DFT results

Within r²SCAN+rVV10, Im-3m Fe(110) on Fm-3m Al(111) is found to have a work of separation of 3.70 J/m², a shortest distance across of 2.39 Å and a contact potential of 0.918 eV.

a PbI2/HfSSe heterobilayer was studied in r²SCAN+rVV10, where its binding energy equals 10.5 meV/Å², its spacing equals 3.59 Å and its interface dipole equals -0.0717 eV.